Calculated properties

WC run on MoCoGa in F4̄3m, (110) surface, slab thickness = 9.8 Å (remark: doubtful: it includes the strain energy of another functional's geometry) finished: E_surf = 2.70 J/m²
rMS-RPBEl run on RbGaP in C2/m, (010) surface, 5.9 Å film (remark: doubtful: it includes the strain energy of another functional's geometry) finished: E_surf = 0.23 J/m²
MS1 run on Mg₂Zn₃S₃Te₂ in R3m, (112̄0) surface, slab thickness = 8.2 Å (remark: doubtful: it includes the strain energy of another functional's geometry) finished: E_surf = 0.33 J/m²
SevenNet-l3i5 (machine-learned potential) run on Nb2MoCo in P4/mmm, (110) surface, 6.7 Å film finished: E_surf = 1.81 J/m²
vdW-DF run on Au₃InSb₂ in I4/mmm, (110) surface, slab thickness = 8.4 Å (remark: doubtful: it includes the strain energy of another functional's geometry) finished: E_surf = 0.38 J/m²
PBEsol run on Zr₂N₂O in C2/m, (110) surface, slab thickness = 11.7 Å finished: E_surf = 1.95 J/m²
PBEsol run on Ba₂AuP in R3̄m, (112̄0) surface, slab thickness = 9.3 Å finished: E_surf = 0.60 J/m²
HSE06 run on Ti₅NbAl₆ in Immm, (001) surface, slab thickness = 17.8 Å (remark: doubtful: it includes the strain energy of another functional's geometry) finished: E_surf = 1.81 J/m²
PBEsol run on ZrPdSi in P6̄2m, (101̄0) surface, slab thickness = 22.8 Å finished: E_surf = 2.50 J/m²
HSE06 run on Hf2TiNbN4 in I-4m2, (100) surface, 8.8 Å film (remark: doubtful: it includes the strain energy of another functional's geometry) finished: E_surf = 1.48 J/m²
MEAM (force field) run on FeCo₃ in R3̄m, (112̄0) surface, slab thickness = 6.2 Å finished: E_surf = 2.18 J/m²
r2SCAN run on PbAl₂TiO₆ in C2/c, (001) surface, slab thickness = 8.3 Å finished: E_surf = 1.08 J/m²